Simulation summary

1. gas-phase dissociation In(MeCp)Me2 → In(MeCp)Me + CH3: B2GP-PLYP-D3(BJ)//ωB97X-D3(BJ) (remark: not checked against measurements) bond dissociation energy at 0 K 2.43 eV
2. gaseous Ru(CO)2(PF3), name: dicarbonyl(trifluorophosphine)ruthenium: B2GP-PLYP-D3(BJ)//ωB97X-D3(BJ) electronic energy of the triplet relative to the singlet 0.50 eV
3. 4H-SiC (space group P63mc), F on C's site, 4H polytype, charge 0, spin 1/2, on the quasi-cubic site of C, about Cs symmetry: DD-PBE0 on HSE06 geometries net spin on all the C atoms 0.28 electrons, net spin on all the F atoms 0.02 electrons, net spin on all the Si atoms 0.70 electrons
4. adsorbed Cu monomer on fully H-capped Si(110) (one H per topmost Si), without surface reaction: DFT (PBEsol) (remark: the same calculation in r2SCAN+rVV10 missed its lab check) binding energy against the free atom (positive if bound) 2.14 eV